Simulation summary

Compound  System  Method  d_min(B_ads···O_surf), nonbonded [Å]  Largest change in boron-hydrogen bond length on adsorption [Å]
B2H6 on hydroxylated α-quartz SiO2(0001) with 9.7 geminal (Q2) silanols per nm²  coverage 0.70 × 10¹⁴ cm⁻², molecular state  r²SCAN+rVV10  3.21  0.003